Compound	Space group	System	Method	Defect formation energy [eV]
ordered LiTa<sub>0.75</sub>Nb<sub>0.25</sub>O<sub>3</sub>	R3, no. 146	neutral missing oxygen atom, 9b position, fractional coordinates (0.05, 0.34, 0.61), oxygen-rich conditions	r²SCAN	6.7